Computed values

[PBE0] CaNb2O4 (space group Pbcm) (remark: without LO-TO splitting): highest optical phonon frequency at Γ = 729 1/cm
[r2SCAN] Ta₅N₆ (space group P6₃/mcm): formation enthalpy = -1.31 eV atom⁻¹
[HSE06] Ga2SiO5 (space group Pnnm), temperature: 300: orientation-averaged phonon thermal conductivity at room temperature excluding phonon-isotope scattering (BTE with the HSE06 hybrid functional) = 3.55 W/m-K, four-phonon scattering fraction for heat-carrying phonons at room temperature (BTE, HSE06) = 15.0 %, phonon mean free path at which the normalized cumulative κL reaches 0.5 (BTE with HSE06, T = 300 K) = 19.9 nm
[r2SCAN] Ta₃AlC₂ MAX phase: K0 = 238 GPa
[r2SCAN+D4] laitakarite (Bi₄Se₃): net magnetic moment μ = 0.00 μB/atom
[Boltzmann equation in PET-OMat, on a structure that the potential relaxed and DFT didn't] CoMnV₄O₁₂ (space group C2/m), temperature: 300: average phonon broadening relative to mode frequency at room temperature from the BTE with a machine-learning force field = 10.81 %
[r2SCAN] Rb₂Li₂SiO₄ (space group P-1): r2SCAN phonon thermal conductivity in the a direction at room temperature from Boltzmann transport theory = 1.47 W/m-K, lattice thermal cond. κ_latt ∥ b (T = 300 K, r2SCAN, Boltzmann eq.) = 1.43 W/m-K, lattice thermal conductivity κL in the c direction at room temperature from the phonon BTE with the r2SCAN functional = 1.08 W/m-K, Λ at κ_cum/κL = 0.5 (r2SCAN phonon BTE, 300 K) = 12.0 nm, mean κ_lat at room temperature with no phonon–isotope scattering (r2SCAN phonon BTE) = 1.33 W/m-K, τ_4ph⁻¹/τ_tot⁻¹ for heat-carrying modes (r2SCAN-BTE, T = 300 K) = 15.7 %
[PBE0] RbThF5 (space group P21/c): calculated Eg^dir = 9.98 eV, crystallographic density Dx = 5.80 g/cm³, E_compound − E_competing phases = 14 meV per atom
[HSE06] Mg₃ZnTe₄ (space group P-43m): calculated Eg^dir = 2.77 eV
[r2SCAN] Ta5Ge3 (space group I4/mcm): phonon-limited resistivity at room temperature along the most conductive direction (r2SCAN) = 31.31 uOhm cm, ρ_max/ρ_min over crystal directions in r2SCAN = 1.11, electrical resistivity due to phonon scattering at 77 K, calculated with Ziman's formula and the r2SCAN functional = 5.54 uOhm cm, temperature coefficient of resistivity (TCR) due to electron-phonon scattering at room temperature, calculated with r2SCAN = 0.356 % per K, electron transport lifetime τtr at room temperature (Drude model, r2SCAN) = 9.3 fs, r2SCAN plasma frequency = 4.04 eV
[derived from AMSET without the carriers' screening of phonons (r2SCAN's bands fitted to HSE06's, with spin-orbit coupling), and from the phonons' Boltzmann equation (r2SCAN+rVV10)] MgHgSeS (space group P3m1): peak p-type ZT at 900 K with the lattice thermal conductivity scaled from 300 K = 0.928
[r2SCAN] Mg2Ti3O8 (space group P63mc): net magnetic moment μ = 0.00 μB/atom
[r2SCAN+U] Ba₂CuF₆ (space group Cmce): formation enthalpy = -3.46 eV atom⁻¹
[DD-r2SCANH with spin-orbit coupling] Sb₈Se₃S₉ (space group P-1): DD-r2SCANH minimum direct gap minus fundamental gap = 0.13 eV
[r2SCAN] Sc₂VIr₅B₂ (space group P4/mbm): rigidity modulus = 121 GPa, E = 313 GPa
[r2SCAN, with a whole hole] monoclinic CuO (space group C2/c): absorption cross-section at the first O K-edge peak with a full core hole = 0.892 Mb, energy of the first absorption maximum at the oxygen K edge in the full-core-hole (FCH) approximation = 529.97 eV, first inflection point of the O K-edge with a full core hole = 529.5 eV, energy of the strongest O K-edge peak (full core hole) = 534.0 eV